{"formula": "WSTe", "case": "two-dimensional crystal", "xc": "Stillinger-Weber (force field)", "average in-plane Young's modulus of the sheet [N/m]": 93.42}
{"formula": "anti-CdI2-type tantalum hemicarbide", "xc": "DFT-PBEsol", "density of states within about 0.2 eV of the Fermi energy [states/eV per atom]": 0.236, "⟨vF⟩ [10⁵ m/s]": 4.387}
{"formula": "RuGa3", "sg": "P42/mnm", "case": "Pb substituting for Ga (3-fold site), 8.33% Pb", "xc": "DFT-PBEsol", "cell parameter a [angstrom]": 6.489, "unit-cell edge length c [angstrom]": 6.771, "mean distance between the dopant and its 3 nearest neighbours [angstrom]": 2.695, "relative change in volume per atom [%]": 2.879}
{"formula": "sodium cuprate(III) (NaCuO2)", "sg": "C2/m, no. 12", "case": "fluorine at the oxygen position, 16.7% F-doped", "xc": "DFT-PBE", "remark": "doubtful: the moment doesn't fit the electron count, so bands are partly filled on this k-mesh", "calculated largest energy gap near the Fermi level [eV]": 1.655, "calculated ε(lowest unoccupied) − ε(highest occupied) [eV]": 0.000}
{"formula": "HgZn4Te5", "sg": "Cm", "case": "neutral Hg-on-Zn antisite (site 1 of 4), 30-atom cell, from the pure elements", "xc": "vdW-DF", "remark": "doubtful: it includes the strain energy of another functional's geometry", "formation energy E_f [eV]": 0.90}
{"formula": "bcc iron", "case": "(111) surface, slab thickness = 7.2 Å", "xc": "DFT-PBEsol", "vacuum work function [eV]": 4.08, "measured": "work function = 4.3 eV (single crystal, (111) face)"}
{"formula": "Ta2MoCo", "sg": "Fm-3m, no. 225", "case": "(110) surface, slab thickness = 8.9 Å", "xc": "DFT-PBEsol", "magnetic moment per atom [μB/atom]": 0.12}
{"formula": "ordered CdSe0.5Te0.5", "sg": "R3m, no. 160", "case": "(11-20) surface, slab thickness = 4.5 Å", "xc": "PBE+D3", "remark": "doubtful: it includes the strain energy of another functional's geometry", "surface energy γ [J/m^2]": 0.33}